{"formula": "monoclinic sodium nickelate", "case": "gap: own, wavelength: 589, thickness: 500", "xc": "r2SCAN+U with independent particles and r2SCAN+U's gap", "spread of the onset of absorption between polarisations [eV]": 0.17, "absorption coefficient at 589 nm [per μm]": 5.36, "limiting solar efficiency of a film 500 nm thick [%]": 18.0, "electronic permittivity by independent particles": 6.43}
{"formula": "BaCoO₂", "sg": "P3₁21, no. 152", "case": "gap: HSE06, wavelength: 589, thickness: 500", "xc": "r2SCAN+U with independent particles and HSE06's gap", "spread of the onset of absorption between polarisations [eV]": 0.20, "absorption coefficient at 589 nm [per μm]": 0.00, "limiting solar efficiency of a film 500 nm thick [%]": 1.8, "electronic permittivity by independent particles": 3.89, "Abbe number": 20.8}